[ωB97M-V/SMD//B3LYP-D4 with no outer waters] aqueous [VCl5(H2O)] complex, octahedral, S = 0: minimum V–Cl Wiberg bond order = 0.91, largest WBI among the V–Cl bonds = 1.16, V–OH₂ bond order (Wiberg) = 0.24
[vdW-DF2] tBuOH adsorbed on TiN(111), with a full layer of NH in the places of the next N, coverage 1.08 × 10¹⁴ cm⁻², molecular state (remark: not checked against measurements; an idealized termination): binding energy to the surface (negative if bound) = -0.43 eV
[HSE06 on r²SCAN geometries] amorphous In-Ga-Zn-O (In:Ga:Zn = 4:2:3), O atom (bonded to 3 In and 1 Ga; to 3 In without the defect; 2.74 Å from the defect) at an O vacancy holding one H (charge -1; as H on metal; the missing O was bonded to 2 In and 1 Ga; nearest metals In at 1.9 Å, In at 2.1 Å, Ga at 2.9 Å, In at 3.1 Å and Ga at 3.2 Å) (remark: such values missed their lab check; a learned potential made the glass; it may ionize in a larger cell; metals trap two of the electrons, and in HSE06 such forms are almost never as stable as charge +1; includes a lasting rearrangement of the glass; the sign means little, as η is near 1): ¹⁷O quadrupolar coupling constant C_Q = -1.60 MHz
[transition-state theory on r²SCAN+rVV10] bare W(110), reaction MoF6 → MoF5* + F* at a full inhibitor layer of acetic acid (bound by AcOH → C2H3O2* + ½ H2; 7.4 per nm²), less one molecule per cell,, 1.48 nm² cell, gas at 10 Pa (remark: not checked against measurements; a product has no bond to the surface, and might desorb; each molecule is taken to wait as the bound ion; with estimated vibrations): lg(k_rev/s⁻¹), T = 400 °C = 2.7
[DFT-r2SCAN] zincite (OZn), Si_Zn defect, defect charge +2, point group C3v: mean Si–O distance (defect Si to 4 O neighbours) = 1.663 Å, total spin moment m_spin = 0 Bohr magnetons
[r²SCAN on PBEsol geometries] CoSi [P213], randomly placed C atoms on Si sites, 12.0 per 100 lattice sites, or 24% of the Si sites (remark: many defects may have changed form on relaxing; not fully relaxed): estimated relative weight of Co states in the Fermi-level PDOS = 95 %, estimated relative weight of Si states in the Fermi-level PDOS = 4 %, estimated relative weight of C states in the Fermi-level PDOS = 2 %
[DLPNO-CCSD(T)/CBS//B3LYP-D4 plus ωB97M-V/SMD solvation] splitting of the silicon model compound Si(OH)3-SiH3 at the Si-Si bond by the HF2⁻ anion in water, associative pathway, 2 additional explicit waters, etchant concentration 1 mol/L (remark: this method missed its lab check): maximum Gibbs energy rise from the reactants or any minimum to a later transition state at 25 °C = 52.1 kJ/mol, log10 of the pseudo-first-order Eyring rate constant per bond in s⁻¹ at 25 °C and 1 mol/L etchant = 3.7
[DFT-PBEsol] (100) 180° DW in polar Pca21-phase Hf0.5Zr0.5O2, with the tetragonal pattern reversed and the polar layers in register, cations ordered in planes that alternate along c (remark: not checked against measurements): domain wall energy = 260.3 mJ/m², barrier for the whole wall to move one step, with oxygen staying in its cation tetrahedron = 864.1 mJ/m², polarization jump across the domain wall, O kept within its cation tetrahedron = 108.8 μC/cm²
[transition-state theory on r²SCAN+rVV10] amorphous Al2O3 film surface with an areal OH density of 7.2/nm², reaction AlMe2(OiPr) → AlC5H13O(H)* (in which the surface's O-H bond parts, with what it took from the surface in brackets; AlMe2(OiPr) = isopropoxodimethylaluminium), lateral cell area 1.11 nm², under 10 Pa of gas (remark: this method missed its lab check on sticking probabilities; includes a surface proton's move; no saddle was found; one patch of a glass that a learned potential made; the product can fall back, so it assumes a further step that takes 1 s; the slab has a lower form): lg(r_net / s⁻¹) per site, competing pathways excluded, T = 150 °C = -0.1, lg(r_net / s⁻¹) per site, competing pathways excluded, T = 250 °C = 0.0, lg(r_net / s⁻¹) per site, competing pathways excluded, T = 350 °C = 0.1, lg(r_net / s⁻¹) per site, competing pathways excluded, T = 450 °C = 0.1
[r²SCAN+rVV10] sp²-bonded amorphous BN, one He atom, site of lowest insertion energy in one supercell, nearest atom of the unperturbed glass 2.76 Å from its center, tightest contact He–B 2.76 Å, thermal motion neglected (remark: the glass is a bond-switching model): highest harmonic vibrational wavenumber of the guest in the rigid glass = 200 1/cm, harmonic wavenumber ν̃ of the 2nd highest guest mode in a rigid glass matrix = 160 1/cm, 3rd largest harmonic wavenumber of the guest species with the host immobilized = 70 1/cm
[r²SCAN+rVV10] orthorhombic (Pca2_1) ZrO2(001) ferroelectric capacitor with W(110) electrodes at zero bias, 8 cation planes thick, bcc W strained to fit the film, abrupt single-domain model, polarization counted from cubic fluorite, planes counted from the interface that the polarization points away from (remark: not checked against measurements): out-of-plane polar cation–anion displacement in cation layer 2 = 0.28 Å, out-of-plane polar cation–anion displacement in cation layer 3 = 0.30 Å, out-of-plane polar cation–anion displacement in cation layer 4 = 0.30 Å, out-of-plane polar cation–anion displacement in cation layer 5 = 0.31 Å, out-of-plane polar cation–anion displacement in cation layer 6 = 0.31 Å, out-of-plane polar cation–anion displacement in cation layer 7 = 0.31 Å
[LAK on r²SCAN geometries] InGaZnO4 in a low-density amorphous state at 5.24 g/cm³, O atom (bonded to 1 Ga and 3 Zn; 2.61 Å from the defect) at an O vacancy holding one H (charge -1; as H on metal; the missing O was bonded to 1 Ga and 2 Zn; nearest metals Zn at 1.6 Å, Ga at 1.7 Å, Zn at 2.1 Å, Zn at 2.8 Å and Zn at 3.7 Å) (remark: such values missed their lab check; a learned potential made the glass; it may ionize in a larger cell; metals trap two of the electrons, and in HSE06 such forms are almost never as stable as charge +1): ¹⁷O quadrupolar coupling constant C_Q = 3.30 MHz
[LAK] orthorhombic Ga4LuNi [Cmcm, #63], after r2SCAN structural relaxation, unit cell with a < c < b: ballistic conductance per unit area across the (111) plane = 0.553 ×10¹⁵ S/m²
[PBE0-D3(BJ)//ωB97X-D3(BJ)] gas-phase electron-impact dissociative ionization BH(OH)2 + e⁻ → OH⁺ + BH(OH) + 2e⁻ (remark: not checked against measurements): thermodynamic threshold (T = 0 K) = 19.16 eV
[HSE06 on r²SCAN+rVV10 geometries] free-standing (100) slab of cubic (Fm-3m) HfO2 with 5 cation layers, symmetry-restricted, without adsorbates (remark: not checked against measurements; keeps its phase only while its symmetry is held; the k-mesh can miss a band edge): ionisation energy I (mean of top and bottom faces) = 8.33 eV, average electron affinity (EA) of the top and bottom surfaces = 3.35 eV, calculated band gap (counting any surface states) = 4.98 eV
[PBEsol ΔSCF on r²SCAN+rVV10 geometries] Rh(111) (clean surface), O atom (in CHO2; bonded to H and C) of reacted HCOOH (split into CHO2 (on Rh) and H (on Rh)), coverage 1.01 × 10¹⁴ cm⁻² (remark: other products may be lower): BE(O 1s) relative to the Fermi edge with single-line experimental calibration = 532.80 eV